an O vacancy with added F near the interface of amorphous Al2O3 on β-Ga2O3(-201), 3.1 Å into the amorphous Al2O3 from interface 1 by r2SCAN (remark: one site in one model; a lower structure may be missing; not checked against measurements) -> binding energy (positive if bound) relative to interstitial F 5.2 Å into the amorphous Al2O3 (Fermi level at the VBM of β-Ga2O3) 2.66 eV, binding energy (positive if bound) relative to interstitial F 5.2 Å into the amorphous Al2O3 (Fermi level at mid-gap of β-Ga2O3) 2.66 eV, binding energy (positive if bound) relative to interstitial F 5.2 Å into the amorphous Al2O3 (Fermi level at the CBM of β-Ga2O3) 2.66 eV
O vacancy with added F near the Al2O3/Al0.25Ga0.75N(0001) interface, depth 1.1 Å in a-Al2O3 from interface 2 with the N face (000-1) of Al0.25Ga0.75N by HSE06 (remark: one site in one model; the defect moves or rebonds away from this site; not checked against measurements) -> F binding energy (positive if bound) relative to interstitial F 5.2 Å into amorphous Al2O3, Fermi level at mid-gap of Al0.25Ga0.75N 3.17 eV, F passivation (binding) energy vs. interstitial F at 5.2 Å depth in amorphous Al2O3, EC − EF = 0 in Al0.25Ga0.75N, positive if bound -0.54 eV